Within HSE, a neutral Bi-on-P antisite defect in trigonal CaMg2PBi (P3m1, trigonal) (45-atom supercell, referenced to the pure elements) (remark: doubtful: it includes the strain energy of another functional's geometry) is found to have a formation energy E_f of 0.87 eV.
a tetragonal cesium lithium chloride CsLiCl2(100) slab (P4/nmm, tetragonal) (12.1 Å thick film) was studied in HISS, where its electron affinity equals 1.01 eV.